{"formula": "Sn at an Pd site in a-Pd80Si20", "case": "mean value over the sites sampled", "xc": "RPBE on r2SCAN geometries", "remark": "not checked against measurements; a learned potential made the glass; some hops differ from the host atom's; sites were chosen for an easy hop of the host's atom", "E_b(solute–V_Pd), neighbouring pair, positive for attraction [eV]": 0.23}
{"formula": "Na at an Pd site in a-Pd80Si20", "case": "mean value over the sites sampled", "xc": "PBEsol on r2SCAN geometries", "remark": "not checked against measurements; a learned potential made the glass; only 1 site gave a value; sites were chosen for an easy hop of the host's atom", "E_b(solute–V_Pd), neighbouring pair, positive for attraction [eV]": 0.66}